* ZnPt5As [P4/mmm, no. 123], neutral Pt self-interstitial (Pt_i), relative to the pure elements, supercell of 28 atoms: DFT-PBEsol energy of formation 2.08 eV
* MgCaSr2Cl8 [Immm, no. 71]: DFT-HSE06 density 2.463 g/cm³, ⟨dNN⟩ 2.638 angstrom, unit-cell parameter a 8.389 angstrom, b-axis length 9.178 angstrom, cell length c 9.164 angstrom, average distance between Ca and its 6 nearest neighbours 2.772 angstrom
* BiHf4AsP2 (11-20) [P-6m2, no. 187], 7.5 Å thick: DFT-PBEsol E_surf 1.75 J/m2
* In3RhCa2 [R-3m, no. 166], Ti atom occupying a Ca lattice site (Ti_Ca), site fraction 1/8: DFT-HSE06 (remark: doubtful) total spin moment ms of the cell 1.753 μ_B
* ZnKSb (11-20) [P6_3/mmc, no. 194], 6.7 Å thick: DFT-r2SCAN VBM depth below vacuum 4.05 eV
* Ir7Sc4Ge6 [Im-3m, no. 229], Zn atom occupying a Ge lattice site (Zn_Ge), site fraction 1/12: DFT-HSE06 density of states within about 0.4 eV of the Fermi energy 0.324 states/eV per atom
* CoCrO4 [C2/c]: DFT-r2SCAN theoretical energy separation between the highest filled and lowest empty states 0.052 eV
* NiBaGe (010) [Pnma, no. 62], 4.2 Å thick: DFT (LDA) electron affinity χ 2.66 eV